- CrRu2MgZn [Pmmn], +2.25% biaxial strain in the (100) plane, other dimensions held: SevenNet-0 (machine-learned potential) energy difference ΔE with respect to the unstrained lattice 10.02 meV atom⁻¹, mean biaxial stress (tension positive) 4.229 GPa
- yttrium sesquiselenide [P-3m1]: DFT (PBEsol) strong-absorption onset (α = 10 μm⁻¹) 2.142 eV, reflectance at 589 nm 33.95 %, RI at 589 nm 3.737, absorption index k at 589 nm 0.437, RI at 193 nm 1.572, absorption index k at 193 nm 2.209
- AgCu2Ga5 [Cm]: DFT (r2SCAN) heat of formation 0.05 eV atom⁻¹
- Ca5Bi2O2 [P4/mmm], +3.6% biaxial strain in the (001) plane: PBEsol+D3 mean atomic volume 24.4 Å³/atom